At the PET-MAD, on structures that it relaxed and DFT didn't level, an AcBaSiO₃N(101) slab in Pnma, no. 62 (remark: on (101), next to Ac, Ba and N) shows a H₂ dissociation final-state energy EFS (adjacent fragments, ML potential energies and geometries) of -1.26 eV. According to PET-MAD, on structures that it relaxed and DFT didn't, a Heusler SnMnNi₂(110) slab (remark: on (110), next to Mn and Ni) has a H₂ dissociation final-state energy EFS (adjacent fragments, ML potential energies and geometries) of -1.67 eV. According to PET-MAD, on structures that it relaxed and DFT didn't, a FeB(001) slab in Pccn, no. 56 (remark: on (001), next to B and Fe) has a H₂ dissociation final-state energy EFS (adjacent fragments, ML potential energies and geometries) of -0.34 eV. According to PET-MAD, on structures that it relaxed and DFT didn't, the (100) surface of SnO2 in Pbcn (remark: on (100), next to O and Sn) has a H₂ dissociation final-state energy EFS (adjacent fragments, ML potential energies and geometries) of -1.10 eV.